Calculated properties

Q: What does PBEsol give for GeZrO3 in R3m?
A: The elastic constant C33 is 108.2 GPa, the elastic constant C44 is 35.56 GPa, the ν_VRH is 0.343, the v_L (polycrystal) is 5.856 km s⁻¹, the S-wave velocity of the polycrystalline material is 2.863 km s⁻¹ and the Θ_D (elastic) is 395.5 K.